{"compound": "low-density amorphous InGaZnO4 (5.24 g/cm³)", "system": "Ga atom (bonded to 4 O at 1.80 to 1.91 Å), pristine structure from quench run 6", "method": "r2SCAN with semicore states", "remark": "such values missed their lab check; a learned potential made the glass", "quadrupole coupling C_Q of ⁷¹Ga [MHz]": -21.0}